Computed values

| Compound | Space group | Case | Method | Remark | Result |
|---|---|---|---|---|---|
| tetragonal Ta5Rh4Pt | P4/mmm | - | PBEsol | - | B_0 262 GPa |
| rhombohedral WMo | R3 | - | r²SCAN-L | - | DOS within ~0.4 eV of E_F 0.533 states/eV per atom |
| HfTa2Al2 | - | (100)-oriented slab, thickness t ≈ 11 Å (ordered-cell indices) | mBEEF | - | DOS within ~0.2 eV of E_F 0.898 states/eV per atom |
| La3MoO6 | R-3 | neutral H interstitial, 40-atom cell | r2SCAN | not the ground state; doubtful: two programs disagree under PBEsol | net spin magnetic moment per cell 11 Bohr magnetons |
| cubic NbMn4In | F-43m | substitutional mercury on the indium site (Hg_In), site fraction 1/4 | PET-OMat-S (machine-learned potential) | - | ΔE_sub 0.84 eV |
| orthorhombic WMoSeTe3 | Pmn21 | - | r²SCAN+rVV10 | - | m_e* 0.58 m_e |
| Cu2MoCl6 | - | sheet | r2SCAN | - | E_vac − E_F 6.02 eV |
| tetragonal Zr2ZnAl | I4/mmm | - | PET-OMat-S (machine-learned potential) | - | lowest zone-centre optic mode frequency (negative when imaginary) 138.3 1/cm |
| orthorhombic Sr2SnO4 (110) surface | Cmce | 5.2-Å-thick slab | WC | - | electron affinity 2.13 eV |
| Ti5Se4 | I4/m | Sc substituting for Ti (7-fold site), 1 in 15 | PBEsol | - | ΔE_sub -0.21 eV |
| monoclinic HfS2Cl2 | C2/m | two-dimensional (2D) nanosheet, N = 2 layers | MS2 | - | IP 6.30 eV |
| trigonal Sc3Ni8In | P3m1 | - | MACE-MPA-0 (machine-learned potential) | - | B_0 133 GPa |